Calculated properties

Formula; Symmetry; Method; Theoretical band-gap energy [eV]
In2AlN3; Fmm2; HSE; 1.76